DFT results

SiCl3N(CH3)2 adsorbate on PtSi(011) with Si termination, indexed with axes b < a < c / r2SCAN+rVV10//rev-vdW-DF2 (remark: the same calculation in rev-vdW-DF2 missed its lab check) / adsorption energy (negative if bound) -1.12 eV / formation energy (against CH4(g), NH3(g), SiH4(g), HCl(g) and H2(g)) -2.13 eV
SnO2 (P42/mnm) doped on the O site at an atomic ratio Br/(Br+O) of 3.12% (1.7×10²¹ cm⁻³), periodic array of neutral dopants, at the undoped r2SCAN lattice, site symmetry m, no spin-orbit coupling / HSE06 on r2SCAN geometries (remark: not checked against measurements; another form is close in energy, and other methods may prefer it) / Fermi level above the conduction band edge (undoped host with as many electrons in jellium) 1.672 eV
clean Cu(111), surface Cu atom (bonded to 9 Cu, and to N of the adsorbate; 0.1 Å above the adsorbate-free surface's top heavy atom; one of 2 alike) beside intact adsorbed NF2, coverage 1.14 × 10¹⁴ cm⁻² / PBEsol ΔSCF on r2SCAN+rVV10 geometries (remark: its lab check passed, but had no case like this) / core-level Cu 2p3/2 binding energy (from the Fermi level, calibrated to one measured line) 932.71 eV / core-level Cu 2p3/2 binding-energy shift (relative to the substrate's own line) -0.10 eV
hydroxylated rutile SnO2(110), with 4.7 terminal OH and 4.7 bridging OH per nm², after adsorbing 0.8 HCl per nm², 1.29 nm² cell / r2SCAN+rVV10 (remark: sensitive to the slab's thickness) / mean Bader charge (added Cl bonded to 1 Sn) -0.65 e / mean Cl-Sn bond length (added Cl bonded to 1 Sn) 2.465 Å
rutile TiO2 with 1 Mg for Ti and 1 O vacancy in 8 formula units, lowest arrangement found, stress-free, space group Cm / HSE06 on r2SCAN+rVV10 geometries (remark: not checked against measurements) / calculated band gap 3.78 eV
InGaZnO4 in the amorphous state, O atom (bonded to 2 Ga and 1 Zn; 2.48 Å from the defect) at interstitial H (charge -1; as a hydroxyl; nearest metals Ga at 2.3 Å, In at 2.4 Å, Ga at 2.4 Å, Ga at 2.6 Å and In at 3.0 Å) / LAK on r2SCAN geometries (remark: such values missed their lab check; a learned potential made the glass; metals trap two of the electrons, and in HSE06 such forms are almost never as stable as charge +1; includes a lasting rearrangement of the glass; the sign means little, as η is near 1) / quadrupole coupling C_Q of ¹⁷O -3.88 MHz
aqueous reaction CH3C(O)OOH + H14OSi9 (SMILES O[Si]12[SiH2][SiH]3[SiH2][SiH]([SiH2][SiH]1[SiH2]3)[SiH2]2) → CH3COOH + H14O2Si9 (SMILES O[Si]12O[SiH2][SiH]3[SiH2][SiH]([SiH2][SiH]1[SiH2]3)[SiH2]2), undissociated solutes at 1 mol L⁻¹ in pure water, no explicit solvent molecules / PBE0-D3(BJ)/SMD//B3LYP-D4 (remark: checked against only a few measurements) / Gibbs energy of reaction at 25 °C -482.7 kJ/mol
Mo (#229), He hopping between interstitial positions, p(He) = 1 bar, dilute-solution approximation, compound formation neglected / r2SCAN + harmonic transition-state theory (remark: not checked against measurements; rough, as the barrier is comparable to kT) / log10 of the permeability in atoms/(m s) (100 °C) -58.1 / log10 of the permeability in atoms/(m s) (400 °C) -24.9 / log10 of the permeability in atoms/(m s) (800 °C) -9.6